DFT results

When a Cl atom (bonded to Zr, and to Al of the surface; Cl-Zr 2.58 Å, Cl-surface Al 2.29 Å) of intact adsorbed ZrCl4 on bare α-Al2O3(0001) (coverage 0.73 per nm²) is calculated with r²SCAN ΔSCF on r²SCAN+rVV10 geometries (remark: not checked against measurements), the core-level Cl 2p3/2 binding-energy shift (relative to Cl bonded to Zr in gaseous ZrCl4) is -0.91 eV, the initial-state part of the Cl 2p3/2 shift (relative to Cl bonded to Zr in gaseous ZrCl4) is -0.14 eV and the final-state (screening) part of the Cl 2p3/2 shift (relative to Cl bonded to Zr in gaseous ZrCl4) is -0.77 eV. We ran PBEsol ΔSCF on r²SCAN+rVV10 geometries on a Cl atom (bonded to Si; Cl-Si 2.08 Å; one of 4 alike) of intact adsorbed Si2Cl6 on bare Si(100) p(2×2) surface with tilted dimers (surface coverage 0.85 nm⁻²) (remark: not checked against measurements; at best metastable, as a reacted form is lower) and found that its core-level Cl 2p3/2 binding-energy shift (relative to Cl bonded to Si in gaseous Si2Cl6) is -2.20 eV.